Na2HgI4 (I-4) (+1% biaxial strain in the (001) plane) was studied in GGA-PBE, where its CBM effective mass equals 0.64 m0.

Within rev-vdW-DF2, 1T-PtS₂ (#164) (constrained to the PtSe₂ lattice) is found to have a mean distance to the closest neighbouring atom of 2.460 Å and a mean bond length between the S site and its 3 nearest neighbours of 2.460 Å.

Within GGA-PBE, Te₂MoO₉ (#164) (under 15 GPa) is found to have a volume per atom of 12.9 A^3/atom.

Within PET-OMAD-S (machine-learned potential), γ′-NbCo₃ (-3% isotropic strain within the (001) plane) is found to have a frequency of the lowest Γ-point optical mode (negative values denote imaginary frequencies) of 183.4 1/cm.

Er4FeGe (P4/mcc) was studied in GGA-PBE, where its volume per atom equals 24.1 A^3/atom.

MgCr4O8 (F-43m) (-1% biaxial strain in the (001) plane) was studied in GGA-PBE, where its mean density of states in a window of roughly ±0.4 eV centred on EF equals 0.512 states/eV per atom, its spin polarisation in the vicinity of the Fermi level equals 99.90 %, its maximum site-projected spin moment equals 2.078 μ_B, its E_strain equals 1.362 meV atom⁻¹ and its average of the two in-plane principal stresses (tension taken as positive) equals -1.833 GPa.

Within GGA-PBE, MnFe₄Ni₁₁ (#8) (+1.2% isotropic strain within the (010) plane) is found to have a magnetization M of 1.32 μB/atom.

Within GGA-PBE, half-Heusler LuNiBi (#216) is found to have a ΔEf of -0.59 eV per atom.